Crystal & Space group & System & Method & Remark & Result \\
\hline
ordered Sn$_{0.25}$Ge$_{0.75}$Te & Pmn2$_1$ & (110) slab, Te-terminated, with Ge beneath & r2SCAN+rVV10 & - & mean surface energy 0.35 J/m²; mean tensile surface stress averaged over directions 0.0 N/m \\
monoclinic ZrO2 & P21/c & Ge on Zr's site next to Ge on Zr's site & HSE06 hybrid DFT & - & metastable transition level above valence band (-3/-4) 3.78 eV; metastable transition level below conduction band (-3/-4) 1.43 eV \\
hexagonal boron nitride & - & boron vacancy neighboring a nitrogen vacancy & HSE06 hybrid DFT & the host may rearrange around v_B–v_N(+2) & net spin moment (charge +2) 2 μB \\
spinel zinc gallium oxide & - & lithium-for-zinc substitution, at the chemical potential limit most favorable to the defect & r2SCAN with HSE06 band edges & - & formation energy with Fermi level in mid gap 0.89 eV \\
Ba3 O7 Ti2 & I4/mmm & (001) slab, BaO-terminated, with TiO$_2$ beneath, from the bulk band edges & HSE06 hybrid DFT & - & ionization energy 3.96 eV \\
F8 Mg2 Ni1 Sr1 & Cmmm & (010) slab, F-terminated, with F and SrMg$_2$NiF$_4$ beneath & r2SCAN+U & - & filled surface states above valence top 0.12 eV; empty surface states below conduction bottom 0.89 eV; tensile surface stress averaged over directions 0.3 N/m \\
Nb$_2$AlC MAX phase & - & dilute oxygen-for-carbon substitution & r2SCAN meta-GGA & - & heat of solution at saturation 2.78 eV; change of volume -0.2 Å³ per solute atom \\
Ga1 N1 O2 Zn2 & Cmc2$_1$ & carbon-for-oxygen substitution, at the chemical potentials of the host's decomposition phases & r2SCAN with HSE06 band edges & further charges may be stable & formation energy with Fermi level in mid gap 4.26 eV \\
Ag2 Ca3 Pd1 & P4/mmm & (101) slab, CaAg-terminated, with CaPd beneath & r2SCAN meta-GGA & - & outer atoms move out from slab middle (Ag) -0.17 Å; outer atoms move out from slab middle (Ca) -0.12 Å \\
LiSr3IrO6 & C2/c & (110) surface, ending in O over LiSr & r2SCAN meta-GGA & - & work function 3.67 eV \\
Ca1 Fe2 Si2 & I4/mmm & (101) slab, terminated by a half-occupied layer of Ca, with Fe beneath & r2SCAN meta-GGA & - & outer atoms move out from slab middle (Ca) -0.10 Å \\
Ge1 Ir3 & I4/mcm & (101) slab, Ir-terminated, with IrGe beneath & r2SCAN meta-GGA & - & surface energy 2.11 J/m2 \\
Ga4 Hg1 P4 Se1 & R3m & lithium-for-mercury substitution & r2SCAN with HSE06 band edges & - & transition level above valence band (0/-1) 0.05 eV; transition level below conduction band (0/-1) 1.58 eV \\
Fe2 O5 Sr3 & Immm & - & r2SCAN+U & - & nearest neighbours (Fe–O) 1.99 Å; nearest neighbours (Sr–O) 2.50 Å \\
MgPt7Ge2 & I4/mmm & (001) surface, ending in half a plane of Ge over 2 Pt & r2SCAN meta-GGA & - & work function 5.10 eV \\
Ba1 Ca2 Se3 & P-3m1 & (10-11) slab, terminated by a half-occupied layer of Se, with Ca, Se and Ba beneath, from the bulk band edges & HSE06 hybrid DFT & - & electron affinity 2.64 eV \\